DFT results

Cu with native oxide, represented by Cu<sub>2</sub>O(100) bearing 5.6 bridging OH/nm², compared to a-SiO<sub>2</sub> bearing 4.1 OH/nm², initial uptake of MoO2Br2 with no inhibitor, precursor partial pressure 10 Pa by transition-state theory on r²SCAN+rVV10 (no better than guessing on published processes) (remark: this method missed its lab check on sticking probabilities; first steps on ideal surfaces, not a film's selectivity; one patch of a glass that a learned potential made; the limits are for a further step that takes 1 s or no time; the slab has a lower form; this approach missed its lab check on selectivity) → lower-bound estimate of the decadic logarithm of the uptake-rate ratio of oxidised Cu to SiO<sub>2</sub> at 250 °C 2.2, lower-bound estimate of the decadic logarithm of the uptake-rate ratio of oxidised Cu to SiO<sub>2</sub> at 400 °C 2.6, lower-bound estimate of the decadic logarithm of the uptake-rate ratio of oxidised Cu to SiO<sub>2</sub> at 550 °C 2.4, log10 of the oxidized-Cu/SiO<sub>2</sub> uptake rate ratio, upper limit, at 250 °C 4.6, log10 of the oxidized-Cu/SiO<sub>2</sub> uptake rate ratio, upper limit, at 400 °C 4.5, log10 of the oxidized-Cu/SiO<sub>2</sub> uptake rate ratio, upper limit, at 550 °C 4.0